crystal, space group, case, functional, remark, result, measured
trigonal Ba3 Fe1 O9 Ta2, P-3m1, -3% biaxial strain in the (0001) plane, PBEsol, -, magnetic moment 0.27 μB/atom, -
tetragonal O4 Sn2 Zr1, P42/mbc, -, r2SCAN, -, elastic constant C33 176.9 GPa; elastic constant C44 25.81 GPa; Poisson's ratio (Hill average) 0.359, -
monoclinic As1 Te2, C2/m, -, r²SCAN+rVV10, doubtful: it includes the strain energy of another functional's geometry, formation energy 0.05 eV/atom, -
hexagonal Co1 Fe1 Zn1, P63/mmc, -, r2SCAN, -, density 8.359 g/cm³; mean distance to the nearest neighbour 2.397 Å; lattice constant a 4.110 Å; lattice constant c 4.893 Å; mean distance from the Zn site to its 11 nearest neighbours 2.548 Å, -
hexagonal As2 Cs4 K1 Rb1, P-6m2, -, HSE06, -, computed band gap 0.48 eV, -
monoclinic Ba1 O7 Sn2 Zr1, C2, -, HSE06, -, volume 16.4 Å³/atom, -
trigonal C6 Si2 Ta3 W1, P3m1, -, MACE-MPA-0 (machine-learned potential), -, bulk modulus 184 GPa, -
orthorhombic Ca1 O8 Ti4 Zn1, Amm2, -, MACE-MPA-0 (machine-learned potential), without LO-TO splitting, highest zone-center phonon 520 cm-1, -
monoclinic Ag7 Au1, C2/m, on the lattice of Ag7Cu, PBEsol, -, density of states within about 0.2 eV of the Fermi level 0.237 states/eV per atom, -
orthorhombic Ag5 Ga1 Mn2, Pbam, -, HSE06, not the ground state, density of states within about 0.4 eV of the Fermi level 0.306 states/eV per atom; spin polarisation near the Fermi level -12.31 %; largest spin moment on one atom 4.612 μB, -
cubic Mn4 N1, Pm-3m, -, PBEsol, doubtful, density of states within about 0.2 eV of the Fermi level 0.963 states/eV per atom; spin polarisation near the Fermi level 59.19 %; largest spin moment on one atom 3.048 μB, "ordered moment 0.9 μB (for Mn, face-centre Mn site, antiparallel to corner Mn)"
orthorhombic Co2 Ni4 Pd1 Pt1, Pmmm, -1% uniaxial strain along [100], MS-PBEl, "doubtful: the cells may be in different spin or electronic states, so their differences needn't come from the stated change", density of states within about 0.2 eV of the Fermi level 0.905 states/eV per atom; spin polarisation near the Fermi level -68.11 %; largest spin moment on one atom 2.007 μB, -
tetragonal Se1 Sn3 Te2, I4/mmm, +1.5% uniaxial strain along [001], WC, -, "energy relative to the unstrained cell 2.854 meV/atom; uniaxial stress, positive in tension 1.948 GPa", -
VSnS3Se, Ima2, "+2% biaxial strain in the (001) plane, other dimensions held", PBEsol+DMFT, -, largest lasting moment of a d shell in the paramagnet 0.811 μB; largest instantaneous moment of a d shell 1.910 μB; mass enhancement of the quasiparticles 1.682, -
hexagonal Cl2 I1 Rb1, P63/mmc, -, SOGGA11, -, elastic constant C11 8.89 GPa; elastic constant C12 5.24 GPa; elastic constant C13 7.49 GPa; elastic constant C33 17.66 GPa; elastic constant C44 -0.58 GPa, -
rhombohedral Ga4 Pd3 Pt1, R3, -, SevenNet-l3i5 (machine-learned potential), -, bulk modulus 127 GPa, -